{"formula": "Heusler InCu₂Er", "case": "(110) surface plane, thickness t = 4.6 Å", "xc": "DFT (PBEsol)", "density of states within about 0.2 eV of the Fermi level [states/eV per atom]": 2.360, "spin polarisation near the Fermi level [%]": -76.78, "largest spin moment on one atom [μB]": 2.389}
{"formula": "In₂Cu₂S₃Te", "sg": "C2, No. 5", "xc": "PET-MAD-S 1.6 (machine-learned potential)", "formation energy [eV per atom]": -0.56}
{"formula": "FeMnSi₂", "sg": "P2₁, No. 4", "case": "(100) surface plane, thickness t = 8.9 Å", "xc": "DFT (r2SCAN)", "remark": "doubtful", "work function [eV]": 4.30}
{"formula": "Hf2Ti3Rh", "sg": "R-3m", "case": "neutral Ti vacancy, 24-atom cell", "xc": "hybrid DFT (HSE06)", "density of states within about 0.4 eV of the Fermi level [states/eV per atom]": 0.940}
{"formula": "ScTe", "sg": "P63/mmc", "case": "Mn substituting for Sc, 1 in 16", "xc": "DFT (r2SCAN)", "density of states within about 0.4 eV of the Fermi level [states/eV per atom]": 0.649, "spin polarisation near the Fermi level [%]": -1.43, "net spin moment of the cell [μB]": 4.51, "largest spin moment on one atom [μB]": 4.307}
{"formula": "Y4O", "sg": "Pm-3m", "case": "Cl substituting for O, 1 in 8", "xc": "DFT (r2SCAN)", "remark": "doubtful", "substitution energy [eV]": 2.44}
{"formula": "Pb₂CN₂Cl₂", "sg": "C2/m, No. 12", "xc": "PET-OMAD-S (machine-learned potential)", "formation energy [eV per atom]": -0.51}
{"formula": "TaW3S3Se5", "sg": "P3m1", "case": "neutral Ta-on-W antisite (next to 6 Se), 36-atom cell", "xc": "rev-vdW-DF2", "density of states within about 0.4 eV of the Fermi level [states/eV per atom]": 0.315}
{"formula": "β-InSe", "sg": "P63/mmc", "case": "Sc substituting for Se, 1 in 16", "xc": "DFT (r2SCAN)", "remark": "doubtful: the moment doesn't fit the electron count, so bands are partly filled on this k-mesh", "computed gap between filled and empty levels [eV]": 0.000}
{"formula": "double perovskite BiNaCs₂Cl₆", "case": "neutral Cl monovacancy, 30-atom supercell", "xc": "r²SCAN+D4", "net spin moment of the cell [μB]": 1, "largest spin moment on one atom [μB]": 0.348}
{"formula": "Ga₈RuU₂", "sg": "P4/mmm, No. 123", "case": "substitutional In impurity at the Ga site (site 2 of 3), 6.25% In doping", "xc": "DFT (PBEsol)", "remark": "not the ground state", "lattice constant a [Å]": 4.295, "lattice constant c [Å]": 10.82, "mean distance from the doped site to its 12 nearest neighbours [Å]": 3.019, "change in volume per atom [%]": 1.690}
{"formula": "Pb₂BaC₂O₆F₂", "sg": "R-3m, No. 166", "case": "2D sheet, layer count 3", "xc": "r²SCAN+rVV10", "ionization energy [eV]": 5.53}
{"formula": "NbCrCN", "sg": "R3m, No. 160", "xc": "DFT (r2SCAN)", "volume [Å³ per atom]": 10.1}
{"formula": "Pt₂RhB", "sg": "Pmmn, No. 59", "case": "(100) surface plane, thickness t = 4.2 Å", "xc": "SevenNet-l3i5 (machine-learned potential)", "surface energy [J/m²]": 1.99}
{"formula": "lacunar spinel V₄GeSe₈", "xc": "DFT (r2SCAN)", "magnetic moment [μB per atom]": 0.34}
{"formula": "Bi2O2ClBr", "case": "neutral Br vacancy in a sheet, under -2% of biaxial strain in its plane, 24-atom cell, from the pure elements", "xc": "MS2", "remark": "doubtful: it includes the strain energy of another functional's geometry", "formation energy [eV]": 2.95}